DFT results

compound	system	functional	remark	valence band maximum below the vacuum level [eV]
MgI2	freestanding sheet	HSE06@PBE	-	6.94
CdCl2	sheet	PBE	-	8.05
PbO	freestanding sheet	HSE06@PBE	-	5.39
ordered W0.5Mo0.5S2	freestanding sheet, uniaxial ε = +1.5% along the shortest lattice translation	PBE	-	5.79
MoW2S3Se3	freestanding sheet	HSE06	doubtful	6.24
CdGeI4	sheet	PW91	-	5.86
MgSc2Se4	freestanding sheet	PBEsol	-	5.62
CdSiCl6	freestanding sheet	LDA	-	7.76
BN	freestanding sheet, +0.75% in-plane biaxial strain	LDA	-	6.25
SbScSeTe2	freestanding sheet	PBE	doubtful	4.37
YLuCl6	freestanding sheet, +1.5% in-plane biaxial strain	HSE06@PBE	-	9.37
ordered Sn0.5Ge0.5S	freestanding sheet	rev-vdW-DF2	-	5.02
BiScSTe2	freestanding sheet, +3% in-plane biaxial strain	r2SCAN	doubtful	6.45
HfSSe	sheet, +1.6% biaxial strain in its plane	PBEsol	-	5.85
PtSe2	freestanding sheet, +2.4% in-plane uniaxial strain perpendicular to the shortest lattice vector	PBEsol	-	5.68
SnO2	sheet	r2SCAN+rVV10	-	8.80